| Formula | Symmetry | Theory | ΔE_mix vs. Pca21 HfO2 and Pca21 ZrO2 [meV/atom] |
|---|---|---|---|
| ordered Hf0.5Zr0.5O2 | Pc, #7 | MACE-MPA-0 (machine-learned potential) | 1.941 |